Calculated properties

compound & case & method & remark & common logarithm of the rate coefficient in s⁻¹ for reaction from the adsorbed state at T = 300 °C & common logarithm of the rate coefficient in s⁻¹ for reaction from the adsorbed state at T = 400 °C \\
\hline
OH-terminated α-cristobalite SiO2(101) with 4.9 OH nm⁻² as single silanols & reaction O-H* + Si3H8 → O-SiH2(SiH3)* + SiH4 (first ligand exchange), 1.63 nm² cell & transition-state theory on HSE06-D3(BJ)//r2SCAN+rVV10 with a CCSD(T) cluster correction & r2SCAN+rVV10 missed its lab check on barriers & -5.1 & -2.6 \\